{"formula": "Mn2CoO6", "sg": "P4_2/mnm", "xc": "r2SCAN+U", "atomic volume [Å³ per atom]": 9.0}
{"formula": "Au3Cs3Sb2", "sg": "Cmcm", "xc": "r²SCAN", "atomic volume [Å³ per atom]": 40.7}
{"formula": "BiCs2Cl6", "sg": "P-3m1", "xc": "r²SCAN", "atomic volume [Å³ per atom]": 32.7}
{"formula": "OsUKO6", "sg": "P4/nmm", "xc": "r²SCAN", "atomic volume [Å³ per atom]": 14.5}
{"formula": "In2Tl5Cs7", "sg": "Cm", "xc": "GGA-PBE", "atomic volume [Å³ per atom]": 57.0}
{"formula": "Cs2OHI", "sg": "P2_1/m", "xc": "r2SCAN+rVV10", "atomic volume [Å³ per atom]": 33.4}
{"formula": "Rb2Mg(CO3)2", "sg": "R-3m", "xc": "r2SCAN+rVV10", "atomic volume [Å³ per atom]": 12.8}
{"formula": "NaRb3CsI3", "sg": "Pm-3m", "xc": "r2SCAN+rVV10", "atomic volume [Å³ per atom]": 54.9}
{"formula": "EuBaCs2I6", "sg": "R3", "xc": "GGA-PBE", "atomic volume [Å³ per atom]": 55.5}
{"formula": "Mg2LaH7", "sg": "P4_12_12", "xc": "r²SCAN", "atomic volume [Å³ per atom]": 9.6}
{"formula": "Ba2CrNpO6", "sg": "P4/mmm", "xc": "r²SCAN", "atomic volume [Å³ per atom]": 14.6}
{"formula": "KGd2Cl4F3", "sg": "Cmmm", "xc": "r²SCAN", "atomic volume [Å³ per atom]": 24.1}